Simulation summary

1. Bi₃Se₄ (No. 166): vdW-DF3-opt2 calculated band gap 0.00 eV
2. NOF₃ (No. 62): HSE06+D3 calculated band gap 8.26 eV
3. Li₂SiS₃ (No. 44): hybrid DFT (HSE06) calculated band gap 2.60 eV
4. CsGd₂CuS₄ (No. 63): hybrid DFT (HSE06) calculated band gap 1.93 eV